First-principles data

Sr2CaPbS4 (P2/m) by OFR2 => calculated widest band gap in the vicinity of the Fermi level 2.471 eV, calculated E_LUMO − E_HOMO 2.471 eV
ZnFe2Hf2 (#127), neutral Hf vacancy defect, 30-site supercell by HSE06 (remark: doubtful) => total spin magnetic moment of the cell 25.38 Bohr magnetons
NiV7 (#139), Co dopant on a Ni site, 1/4 substitution by r2SCAN => unit-cell parameter a 4.162 Å, c-axis lattice parameter 11.81 Å, average nearest-neighbor distance at the 8-coordinate dopant site 2.533 Å, lattice volume change on a per-atom basis -0.236 %
ordered InAs0.875Sb0.125 (#115), neutral Sb-on-As antisite defect (site 3 of 3), 32-site supercell by PBE0 => calculated widest band gap in the vicinity of the Fermi level 0.672 eV, calculated E_LUMO − E_HOMO 0.672 eV
Sn3Pt2 (#194), Al dopant on a Sn site (10-fold site), doped with 16.7% aluminum by HSE06 => N(E) within ~0.4 eV of E_F 0.242 states/eV per atom
VNbNa2S4 (#187), neutral S-on-Na antisite defect, 32 atoms per supercell, pure elements as reference by PBEsol => E_f 1.93 eV
Cu2MgSiS3Se (#8), Cl dopant on a S site (site 1 of 2), 1/15 substitution by GW (G0W0 from r2SCAN) => calculated widest band gap in the vicinity of the Fermi level 1.371 eV, calculated E_LUMO − E_HOMO 1.371 eV
InPd3La2Si4 (#115) by HSE06 => N(E) within ~0.4 eV of E_F 0.257 states/eV per atom
HfRb4Te4 (#121), P dopant on a Te site, 1/16 substitution by LDA => total spin magnetic moment of the cell 1 Bohr magnetons, maximum local spin moment 0.644 Bohr magnetons
Ni3Si (#221), Re dopant on a Si site, doped with 12.5% rhenium by OFR2 => N(E) within ~0.4 eV of E_F 0.662 states/eV per atom
bixbyite-type V2O3, Mn dopant on a vanadium site (site 1 of 2), 1/16 substitution by r2SCAN => unit-cell parameter a 9.374 Å, average nearest-neighbor distance at the 6-coordinate dopant site 2.095 Å, lattice volume change on a per-atom basis 0.569 %
wolframite InTaO4 (P2/c), Tl substituting for In, 12.5% Tl by HISS => calculated widest band gap in the vicinity of the Fermi level 5.737 eV, calculated E_LUMO − E_HOMO 5.737 eV